Computed values

Compound; System; Method; Remark; Result
a 6-layer stack of H-MoTe2 in AbA BcB AbA BcB AbA BcB stacking; sites lettered from the bottom, anions in capitals; r2SCAN+rVV10; not checked against measurements; "mean electrostatic potential at layer 2's atoms minus layer 1's (from the bottom) -41.8 mV; electron transfer upward from layer 1 to layer 2 1.44 ×10¹² cm⁻²; mean electrostatic potential at layer 3's atoms minus layer 2's (from the bottom) 48.3 mV; electron transfer upward from layer 2 to layer 3 -1.59 ×10¹² cm⁻²; mean electrostatic potential at layer 4's atoms minus layer 3's (from the bottom) -48.3 mV; electron transfer upward from layer 3 to layer 4 1.60 ×10¹² cm⁻²"
5-layer stack of InSe in AbbA CaaC AbbA CaaC AbbA stacking; stacking sequence read from the bottom up, capital letters denote anions; HSE06 on r2SCAN+rVV10 geometries; not checked against measurements; "mean electrostatic potential at layer 2's atoms minus layer 1's (from the bottom) 13.7 mV; mean electrostatic potential at layer 3's atoms minus layer 2's (from the bottom) 0.5 mV; mean electrostatic potential at layer 4's atoms minus layer 3's (from the bottom) -0.5 mV; mean electrostatic potential at layer 5's atoms minus layer 4's (from the bottom) -13.7 mV"
WSe2 (5 ML, layer sequence AbA CaC AbA CaC AbA); stacking sequence read from the bottom up, capital letters denote anions; LDA; not checked against measurements; "mean electrostatic potential at layer 2's atoms minus layer 1's (from the bottom) 76.1 mV; mean electrostatic potential at layer 3's atoms minus layer 2's (from the bottom) -60.9 mV; mean electrostatic potential at layer 4's atoms minus layer 3's (from the bottom) 60.9 mV; mean electrostatic potential at layer 5's atoms minus layer 4's (from the bottom) -76.1 mV"
5-layer stack of BN in Ab Bc Ab Ba Ab stacking; stacking sequence read from the bottom up, capital letters denote anions; rev-vdW-DF2 with spin-orbit coupling; not checked against measurements; "mean electrostatic potential at layer 2's atoms minus layer 1's (from the bottom) 157.2 mV; mean electrostatic potential at layer 3's atoms minus layer 2's (from the bottom) -130.9 mV; mean electrostatic potential at layer 4's atoms minus layer 3's (from the bottom) -3.7 mV; mean electrostatic potential at layer 5's atoms minus layer 4's (from the bottom) -28.6 mV"
3-layer MoSe2 slab with the stacking sequence AbA-BaB-AbA; stacking sequence read from the bottom up, capital letters denote anions; rev-vdW-DF2 with spin-orbit coupling; not checked against measurements; "mean electrostatic potential at layer 2's atoms minus layer 1's (from the bottom) 9.5 mV; mean electrostatic potential at layer 3's atoms minus layer 2's (from the bottom) -9.5 mV"
4L-WS2 (AbA CaC AcA CbC); stacking sequence read from the bottom up, capital letters denote anions; r2SCAN+rVV10; not checked against measurements; "mean electrostatic potential at layer 2's atoms minus layer 1's (from the bottom) 60.3 mV; electron transfer upward from layer 1 to layer 2 -1.70 ×10¹² cm⁻²; mean electrostatic potential at layer 3's atoms minus layer 2's (from the bottom) 0.0 mV; electron transfer upward from layer 2 to layer 3 0.00 ×10¹² cm⁻²; mean electrostatic potential at layer 4's atoms minus layer 3's (from the bottom) -60.3 mV; electron transfer upward from layer 3 to layer 4 1.70 ×10¹² cm⁻²"
5-layer stack of MoS2 in AbA BcB CbC BaB AbA stacking; stacking sequence read from the bottom up, capital letters denote anions; optB86b-vdW; not checked against measurements; "mean electrostatic potential at layer 2's atoms minus layer 1's (from the bottom) -50.2 mV; mean electrostatic potential at layer 3's atoms minus layer 2's (from the bottom) -1.2 mV; mean electrostatic potential at layer 4's atoms minus layer 3's (from the bottom) -57.9 mV; mean electrostatic potential at layer 5's atoms minus layer 4's (from the bottom) -9.1 mV"